First-principles data

optB88-vdW gives cubic Cu2P (Fm-3m) a density of states within about 0.2 eV of the Fermi energy of 0.409 states/eV per atom and a mean Fermi speed of 7.559 10⁵ m/s.
HSE06 gives monoclinic ordered In0.2Al0.8Sb0.2P0.8 (Cm) an empirically estimated Vickers hardness of 6.537 GPa, a longitudinal wave velocity of the polycrystalline aggregate of 6.334 km s⁻¹, a transverse elastic wave velocity in the polycrystal of 3.580 km s⁻¹ and a Θ_D (elastic) of 416.7 K.
PET-OMat-S (machine-learned potential) gives tetragonal Ni2Cu2Al (I4/mmm) (-1% biaxial strain in the (001) plane) a volume per atom of 11.7 A^3/atom.
r2SCAN gives cubic CaIn3Pd4 (Im-3m) a calculated band gap of 0.00 eV.
MS-B86bl gives CuInBi (P63mc) (on the lattice of AuInBi) a density of states within about 0.2 eV of the Fermi energy of 0.504 states/eV per atom.
vdW-DF2 predicts that ZnLa3O (Pm-3m) (on the lattice of MgLa3O) (remark: doubtful) has a density of states within about 0.2 eV of the Fermi energy of 0.792 states/eV per atom.
HSE06 gives tetragonal Y2ScRh3 (P4/mmm) a density of states within about 0.2 eV of the Fermi energy of 0.312 states/eV per atom.
HSE12+SOC gives rhombohedral LiAlSn2O6 (R3) a calculated band gap of 4.76 eV.
PBEsol gives GaAl3As4 (P2/m) a ΔE_f of -0.19 eV atom⁻¹.
PBEsol gives tetragonal NaCuInGaTe4 (I-4) a bulk modulus K of 38 GPa.
LDA gives monoclinic Ag10InSn (C2/m) (remark: doubtful: it includes the strain energy of another functional's geometry) a ΔE_f of 0.00 eV atom⁻¹.
r2SCAN predicts that cubic Ba2GaSbO6 (Fm-3m) (remark: doubtful) has a static ε_r of 18.6.
PBEsol gives LaRhTe (F-43m) a hole eff. mass (directional harmonic avg.) of 0.209 mₑ, a Voigt–Reuss–Hill shear modulus of 37.28 GPa, a polycrystalline Young's modulus (Hill) of 99.37 GPa, an elastic stiffness c11 of 177.7 GPa and an elastic stiffness c12 of 59.61 GPa.
HSE06 predicts that orthorhombic MgTi (Cmme) (remark: doubtful: it includes the strain energy of another functional's geometry) has a ΔE_f of 0.03 eV atom⁻¹.
HSEsol gives monoclinic ordered SnMnS1.5Te0.5 (Pm) a calculated band gap of 1.28 eV.
r2SCAN predicts that tetragonal ZrRh2Ag (P4/mmm) has a calculated band gap of 0.00 eV.
HISS gives orthorhombic Fe2Zn2OS3 (C222) a volume per atom of 17.7 A^3/atom.
PBEsol predicts that trigonal SnHgBe2Te4 (P3m1) has a calculated band gap of 0.00 eV.
PBEsol predicts that trigonal Sc2CH2 (P-3m1) (+0.5% biaxial strain in the (0001) plane) has a softest optical mode frequency at q = 0 (negative if unstable) of 218.9 cm-1.
PBEsol gives trigonal ZrTaGaC (P-3m1) an elastic stiffness c33 of 276.2 GPa, an elastic stiffness c44 of 123.3 GPa, an isotropic Poisson ratio (VRH) of 0.229, a longitudinal wave velocity of the polycrystalline aggregate of 5.744 km s⁻¹, a transverse elastic wave velocity in the polycrystal of 3.406 km s⁻¹ and a Θ_D (elastic) of 453.3 K.
LDA gives tetragonal Rb2CaMgAs2 (P-4m2) a volume per atom of 29.6 A^3/atom.
r2SCAN gives orthorhombic LaYSe3 (Pnma) a static ε_r of 19.9.
OFR2 predicts that cubic TaNi3 (Pm-3m) has a density of states within about 0.2 eV of the Fermi energy of 1.946 states/eV per atom and a mean Fermi speed of 1.382 10⁵ m/s.
PBEsol predicts that tetragonal ordered BeZn0.5Hg0.5S2 (P-42m) (+1% biaxial strain in the (001) plane) has a softest optical mode frequency at q = 0 (negative if unstable) of 64.58 cm-1, an average high-frequency dielectric constant of 6.586, a long-wavelength index of refraction (isotropic average) of 2.566 and an optical anisotropy Δn (n_e − n_o) of 0.043.